| Compound | Symmetry | Case | Theory | Remark | Result |
|---|---|---|---|---|---|
| (001) face of silicon (2×1 structure, rest of the surface covered with H) | - | gain peak (mostly the symmetric Si-H stretch of SiH3 bonded to Ge) in the infrared difference spectrum (after less before, reacting groups only, field normal to the surface, 20 cm-1 line width) of the step Si2H6(g) → SiH3* + SiH3* (at the two atoms of one dimer (bare Ge and bare Ge)), computational cell 2.4 nm² in area | r2SCAN+rVV10 | the product may have lower forms | harmonic vibrational frequency 2202 cm-1 |
| monoclinic HfO₂ | No. 14 | Cᵢ center, charge +2, C1 symmetry, local vibrational mode: the 2nd highest of 3, an asymmetric O-C-O stretch | RPBE at r2SCAN's lattice | its lab check passed, but had no case like this | harmonic frequency 1126 cm-1 |
| beta-Si3N4 | P63/m | interstitial H, charge -1, Cs symmetry, local vibrational mode: the 3rd highest of 3, a bend or wag of H across its bonds to Si and Si | HSE06 at r2SCAN's lattice | - | harmonic frequency 1457 cm-1 |
| low quartz (SiO₂) | - | (Al_Si + N_O) complex, charge 0, C1 symmetry, local vibrational mode: the only one, mainly a stretch of Si-N, in a phonon gap | PBEsol at r2SCAN's lattice | its lab check passed, but had no case like this; may lie within the host's longitudinal optical band | harmonic frequency 901 cm-1 |
| otherwise H-covered Ge(001)-2×1, with its top layer of Si | - | band of the bend of H bonded to two Si (mixed with the bend of SiH bonded to two Ge; the higher in wavenumber of 2 such; one mode per cell) at the reacting site after the step Cl* + H* → HCl(g) (with both atoms from the first of two neighbouring top atoms that aren't dimerised (SiH-Cl and SiH-H); each site atom also has an outer H), computational cell 2.6 nm² in area | GGA-PBEsol | the product may have lower forms | harmonic vibrational frequency 724 cm-1 |
| 4H-SiC | P63mc | B on Si's site next to interstitial C, 4H polytype, charge 0, Cs symmetry, local vibrational mode: the 2nd highest of 5 | HSE06 at r2SCAN's lattice | - | harmonic frequency 1063 cm-1 |
| gaseous RuO2Br⁻ | - | singlet, anion of: bromodioxoruthenium | ωB97X-D3(BJ) | - | ω_harm (mode 1 of 6, numbered by increasing wavenumber) 138 cm-1; ω_harm (mode 2 of 6, numbered by increasing wavenumber) 204 cm-1; ω_harm (mode 3 of 6, numbered by increasing wavenumber) 225 cm-1; ω_harm (mode 4 of 6, numbered by increasing wavenumber) 322 cm-1; ω_harm (mode 5 of 6, numbered by increasing wavenumber) 958 cm-1; ω_harm (mode 6 of 6, numbered by increasing wavenumber) 1030 cm-1 |
| α-Al2O3 | R-3c | interstitial O, charge +1, C1 symmetry, local vibrational mode: the only one, mainly a stretch of O-O | RPBE at r2SCAN's lattice | its lab check passed, but had no case like this | harmonic frequency 1065 cm-1 |
| monoclinic ZrO₂ | No. 14 | (C_O + Nb_Zr) complex, charge -1, at a 4-fold site of O, C1 symmetry, local vibrational mode: the only one, mainly a stretch of Nb-C | RPBE at r2SCAN's lattice | its lab check passed, but had no case like this | harmonic frequency 873 cm-1 |